Simulation summary

Q: What does PBEsol give for O<sub>5</sub>Sr<sub>2</sub>Zn<sub>3</sub> [Immm, no. 71]?
A: The lowest optical phonon at the zone centre (negative if imaginary) is -65.42 cm⁻¹.

Q: What does PBEsol give for CaInClBr2 [Cmcm]?
A: The lowest optical phonon at the zone centre (negative if imaginary) is 33.75 cm⁻¹.

Q: What does PET-MAD-S 1.6 (machine-learned potential) give for Be<sub>2</sub>P<sub>2</sub>Ra [I4/mmm, no. 139]?
A: The lowest optical phonon at the zone centre (negative if imaginary) is 88.49 cm⁻¹.

Task: estimate the PBEsol result for CoPt<sub>5</sub> [P-62m, no. 189].
Answer: lowest optical phonon at the zone centre (negative if imaginary) 75.62 cm⁻¹

Task: estimate the PBEsol result for Mg4FeRh5 [P4/mmm].
Answer: lowest optical phonon at the zone centre (negative if imaginary) 70.34 cm⁻¹

Q: What does EAM (force field) give for Ta8Pt [Fmmm]?
A: The lowest optical phonon at the zone centre (negative if imaginary) is 59.96 cm⁻¹.

Q: What does PET-OMat-S (machine-learned potential) give for Al<sub>5</sub>Co<sub>4</sub>Ru [P4/mmm, no. 123]?
A: The lowest optical phonon at the zone centre (negative if imaginary) is 96.24 cm⁻¹.

Q: What does PET-MAD-S 1.6 (machine-learned potential) give for LaHfRh2 [P4/mmm]?
A: The lowest optical phonon at the zone centre (negative if imaginary) is 55.88 cm⁻¹.

Q: What does SevenNet-l3i5 (machine-learned potential) give for AcO<sub>6</sub>OsRb<sub>2</sub> [Fm-3m, no. 225]?
A: The lowest optical phonon at the zone centre (negative if imaginary) is 88.78 cm⁻¹.

Q: What does PET-OMAD-S (machine-learned potential) give for MgRbSb [P4/nmm, no. 129]?
A: The lowest optical phonon at the zone centre (negative if imaginary) is 62.69 cm⁻¹.

Q: What does EAM (force field) give for CoFeNiPt [R3m, no. 160]?
A: The lowest optical phonon at the zone centre (negative if imaginary) is 60.03 cm⁻¹.

Q: What does MACE-MPA-0 (machine-learned potential) give for Co<sub>2</sub>Fe<sub>2</sub>Mn<sub>3</sub> [R-3m, no. 166]?
A: The lowest optical phonon at the zone centre (negative if imaginary) is 61.04 cm⁻¹.

Q: What does PBEsol give for Al<sub>6</sub>FeSi<sub>2</sub> [P-62m, no. 189]?
A: The lowest optical phonon at the zone centre (negative if imaginary) is 147.1 cm⁻¹.

Q: What does PBEsol give for AcBi<sub>2</sub>Li<sub>3</sub> [P-3m1, no. 164]?
A: The lowest optical phonon at the zone centre (negative if imaginary) is 60.84 cm⁻¹.

Task: estimate the PET-MAD-S 1.6 (machine-learned potential) result for In<sub>3</sub>Ir<sub>2</sub>Ti<sub>3</sub> [P-62m, no. 189].
Answer: lowest optical phonon at the zone centre (negative if imaginary) 79.36 cm⁻¹

Task: estimate the r2SCAN result for CoPt2Cu2 [R-3m].
Answer: lowest optical phonon at the zone centre (negative if imaginary) 51.14 cm⁻¹

Task: estimate the rVV10 result for GaIn<sub>7</sub>S<sub>3</sub>Se<sub>5</sub> [Pm, no. 6].
Answer: lowest optical phonon at the zone centre (negative if imaginary) 33.52 cm⁻¹

Task: estimate the PBEsol result for Pt<sub>5</sub>Rh [P4/mmm, no. 123].
Answer: lowest optical phonon at the zone centre (negative if imaginary) 53.66 cm⁻¹

Q: What does rev-vdW-DF2 give for BaSSe [Cmcm, no. 63]?
A: The lowest optical phonon at the zone centre (negative if imaginary) is -26.11 cm⁻¹.

Q: What does PBEsol give for Cd5S4Se [R-3m]?
A: The lowest optical phonon at the zone centre (negative if imaginary) is 34.19 cm⁻¹.

Q: What does PBEsol give for AgTe<sub>6</sub>Ti<sub>3</sub> [R-3, no. 148]?
A: The lowest optical phonon at the zone centre (negative if imaginary) is 59.78 cm⁻¹.

Task: estimate the PBEsol result for MnFeCoNi [P3m1].
Answer: lowest optical phonon at the zone centre (negative if imaginary) 134.5 cm⁻¹

Task: estimate the PBEsol result for CoHfInIr [F-43m, no. 216].
Answer: lowest optical phonon at the zone centre (negative if imaginary) 147.9 cm⁻¹

Task: estimate the PET-MAD-S 1.6+D3(BJ) (machine-learned potential) result for GeSSe<sub>7</sub>Sn<sub>3</sub> [Cm, no. 8].
Answer: lowest optical phonon at the zone centre (negative if imaginary) 44.42 cm⁻¹

Task: estimate the PBEsol result for CuMgScZn [F-43m, no. 216].
Answer: lowest optical phonon at the zone centre (negative if imaginary) 108.4 cm⁻¹

Q: What does MACE-MPA-0 (machine-learned potential) give for CaO<sub>4</sub>Y [Cm, no. 8]?
A: The lowest optical phonon at the zone centre (negative if imaginary) is 128.8 cm⁻¹.

Task: estimate the PBEsol result for PdNi [P3m1].
Answer: lowest optical phonon at the zone centre (negative if imaginary) 72.39 cm⁻¹

Task: estimate the r2SCAN result for AlCo<sub>3</sub>Sc<sub>2</sub> [P6<sub>3</sub>/mmc, no. 194].
Answer: lowest optical phonon at the zone centre (negative if imaginary) 103.5 cm⁻¹

Task: estimate the PET-MAD-S 1.6 (machine-learned potential) result for SbZnZr<sub>4</sub> [P4/mcc, no. 124].
Answer: lowest optical phonon at the zone centre (negative if imaginary) 66.14 cm⁻¹

Q: What does PET-OMat-S (machine-learned potential) give for TiCoPtGa [I-4m2]?
A: The lowest optical phonon at the zone centre (negative if imaginary) is 123.8 cm⁻¹.

Task: estimate the PET-OMat-S (machine-learned potential) result for Pd8CuGe2 [Immm].
Answer: lowest optical phonon at the zone centre (negative if imaginary) 77.53 cm⁻¹

Task: estimate the EAM (force field) result for Fe4CoPd2Ni [P4mm] (remark: doubtful: it relaxed to a cell whose proportions differ from the given one's by over 8%).
Answer: lowest optical phonon at the zone centre (negative if imaginary) 79.36 cm⁻¹